Simulation summary

harmonic free energies on rev-vdW-DF2 run on an adlayer of atomic Zn on Ru(0001), 1.02 nm² cell (remark: not checked against measurements; rough, and ignores reactions; a lower bound, as no denser layer was counted) finished: equilibrium coverage (200 °C, under 10 Pa of Zn) = 15.7 per nm², equilibrium coverage (300 °C, under 10 Pa of Zn) = 15.7 per nm², equilibrium coverage (400 °C, under 10 Pa of Zn) = 15.7 per nm²
HSE06 ΔSCF on r2SCAN geometries run on a-InGaZnO4 (low density, 5.24 g/cc), Ga atom (neighbours O at 1.83, 1.86 and 1.96 Å; H at 1.55 Å; nearest metal Ga at 3.06 Å; 1.55 Å from the defect) at an O vacancy holding one H (charge -1; as H on metal; the missing O was bonded to 2 Ga and 1 Zn; nearest metals Ga at 2.0 Å, Ga at 2.2 Å, In at 2.6 Å, Zn at 2.6 Å and Ga at 3.3 Å) (remark: not checked against measurements; a learned potential made the glass; it may ionize in a larger cell; metals trap two of the electrons, and in HSE06 such forms are almost never as stable as charge +1; without the cell's charged background, about 0.2 eV higher per unit of positive charge) finished: ΔEB(Ga 2p) with respect to the pristine-film Ga average = -0.41 eV